r2SCAN gives neutral H in an interstitial position in Ga$_{5}$P$_{2}$AsSb$_{2}$ (C2) (30-atom cell) a calculated maximum gap around the Fermi energy of 0.587 eV and a calculated HOMO-LUMO gap of 0.000 eV. PET-MAD-S 1.6 (machine-learned potential) gives YSc$_{5}$S$_{6}$ (C2/m) an atomic volume of 18.3 A^3/atom. HSE06 predicts that Cd-site Ta in CdIn$_{2}$O$_{4}$ (I4$_{1}$/amd) (1 in 4) has a calculated maximum gap around the Fermi energy of 1.717 eV and a calculated HOMO-LUMO gap of 0.000 eV. LDA gives the (100) surface of CaGa2SiN4 (I-42m) (4.9 Å film) an ionization potential of 5.08 eV. PET-OMat-S (machine-learned potential) gives a neutral Ag-on-Ce antisite in CeAgAs2 (P4/nmm) (32-atom cell, from the pure elements) an E$_{form}$ of 4.07 eV. PET-OMAD-S (machine-learned potential) predicts that Zn-site Cu in V$_{2}$Ir$_{3}$Zn (P4/mmm) (1 in 4) has a substitutional energy of 0.67 eV. WC predicts that In-site Sn (site 4 of 6) in Au$_{5}$Ag$_{2}$In$_{6}$Sb$_{2}$ (P1) (1 in 12) (remark: doubtful: it includes the strain energy of another functional's geometry) has a substitutional energy of 0.09 eV. r2SCAN predicts that a (010)-oriented surface of Mn$_{6}$Rh$_{5}$Pd (Cmmm) (6.4 Å film) has a vacuum work function of 4.56 eV. SCAN+rVV10 gives a (001)-oriented surface of ZrSi$_{2}$O$_{6}$ (C2/c) (10.2 Å film) an ionization potential of 6.94 eV. r2SCAN+D3(BJ)-ATM gives a neutral La vacancy (site 1 of 2) in LaZnAl (Imm2) (24-atom cell, from the pure elements) an E$_{form}$ of 2.76 eV. PBEsol predicts that a (11$\bar{2}$0)-oriented surface of GaAlBi$_{2}$ (R3m) (11.2 Å film) has a surface formation energy of 0.44 J/m^2. AM05 predicts that Al-site Hf in CsCl-type RuAl (1 in 16) has a near-Fermi-level density of states (DOS, window half-width ≈ 0.4 eV) of 0.754 states/eV per atom. r2SCAN gives Ir-site Mn in SrRu$_{2}$IrGa$_{4}$ (R$\bar{3}$m) (1 in 4) (remark: doubtful) a total spin moment m$_{s}$ of the cell of 4.113 Bohr magnetons. LAK gives a neutral H vacancy defect (site 2 of 2) in Cs$_{2}$PdH$_{4}$ (P4$_{2}$/mnm) (28-atom cell) a total spin moment m$_{s}$ of the cell of 1 Bohr magnetons and a highest spin moment of any atom of 0.326 Bohr magnetons. r2SCAN predicts that the (110) surface of WPd2Ag (P4/mmm) (7.9 Å film) has an average nearest-neighbor distance ⟨d$_{NN}$⟩ of 2.674 Å, a slab thickness d between the centres of the outermost atoms of 6.247 Å and a minimum distance between any two atoms of 2.583 Å. PBEsol gives Cr substituting for Mn in B2 MnPd (Pm-3m) (1 in 16) a near-Fermi-level density of states (DOS, window half-width ≈ 0.4 eV) of 0.672 states/eV per atom, a spin polarization around the Fermi energy of -4.97 %, a total spin moment m$_{s}$ of the cell of 0.165 Bohr magnetons and a highest spin moment of any atom of 3.866 Bohr magnetons. PBEsol gives Co$_{2}$CdSi (Cmmm) (remark: doubtful: it relaxed to a cell whose proportions differ from the given one's by over 8%) a bulk elastic modulus of 180 GPa. HISS predicts that Sr$_{2}$CuAgZn (Cm) has an atomic volume of 27.1 A^3/atom. PBEsol predicts that V$_{3}$Mo$_{2}$Al (P4/mmm) has a near-Fermi-level density of states (DOS, window half-width ≈ 0.4 eV) of 0.878 states/eV per atom. vdW-DF2 gives the (100) face of orthorhombic Y2IrNiAl (Imm2, no. 44) (6.2 Å thin film) a calculated energy gap of 0.00 eV. PBEsol gives the (100) surface of LaNi2SnP (P4/nmm) (8.5 Å film) a vacuum work function of 3.98 eV. r2SCAN+D3(BJ)-ATM predicts that a neutral As vacancy defect (8-fold site) in RbBe$_{4}$As$_{3}$ (P4/mmm) (64-atom cell) has a total spin moment m$_{s}$ of the cell of 1 Bohr magnetons and a highest spin moment of any atom of 0.040 Bohr magnetons. HSE06 predicts that the (110) surface of CuSbTe (Pnma) (8.2 Å film) has an electron affinity of 4.20 eV. r2SCAN+D3(BJ) predicts that an atomically thin sheet of WMo$_{2}$S$_{6}$ (Cm) (4 layers) has a calculated smallest direct gap of 0.956 eV. revTPSS predicts that Mn substituting for Ir in B2 IrAl (Pm-3m) (1 in 16) has a near-Fermi-level density of states (DOS, window half-width ≈ 0.4 eV) of 0.155 states/eV per atom. HSE12s+SOC predicts that a (100)-oriented surface of Mg$_{2}$Cd$_{2}$ZnS$_{5}$ (Imm2) (6.0 Å film) (remark: doubtful: it includes the strain energy of another functional's geometry) has a surface formation energy of 0.55 J/m^2. HSE06 gives Mg$_{9}$AgIn$_{2}$ (P4/mmm) a near-Fermi-level density of states (DOS, window half-width ≈ 0.4 eV) of 0.363 states/eV per atom. PBEsol predicts that Cs$_{4}$PdPtTe$_{4}$ (C2/m) (remark: doubtful) has an ε$_{s}$ of 10.6. r2SCAN predicts that P substituting for S in Rh3Bi2S2 (I213) (1 in 8) has a lattice parameter a of 8.248 Å, an average distance from the dopant site to its 3 nearest neighbors of 2.291 Å and a change in cell volume per atom of -0.493 %. LDA predicts that GaAl$_{4}$N$_{5}$ (I$\bar{4}$) has a calculated smallest direct gap of 3.678 eV. HISS gives a film, in (001) orientation, of KNaZnSe$_{2}$ (about 8 Å thick (on the ordered crystal's own axes), with O for the outermost Se) an electron affinity of 1.60 eV. optB88-vdW predicts that Nb-site Ta in NbRh$_{2}$Pt (P4/mmm) (1 in 8) has a near-Fermi-level density of states (DOS, window half-width ≈ 0.4 eV) of 0.588 states/eV per atom.